DFT results

Within r2SCAN+rVV10, SrYCuTe2Se [Cmcm] is found to have an enthalpy of formation of -1.5 eV atom⁻¹.
Within DFT (r2SCAN), MgMn2Pd9 [P4/mmm] is found to have an enthalpy of formation of -0.4 eV atom⁻¹.
LaCu4Ga [Cmmm] was studied in DFT (r2SCAN), where its enthalpy of formation equals -0.3 eV atom⁻¹.
Within r2SCAN+rVV10, Ba2GaGeAs [P2_1/m] is found to have an enthalpy of formation of -0.9 eV atom⁻¹.
SrTi8S16 [P-3m1] was studied in r2SCAN+rVV10, where its enthalpy of formation equals -1.6 eV atom⁻¹.
Within DFT (r2SCAN), P4ON6 [Pc] is found to have an enthalpy of formation of -0.7 eV atom⁻¹.
HfCo4Ru [F-43m] was studied in DFT (r2SCAN), where its enthalpy of formation equals -0.2 eV atom⁻¹.
Within DFT (r2SCAN), La6Pd2Ga [Immm] is found to have an enthalpy of formation of -0.5 eV atom⁻¹.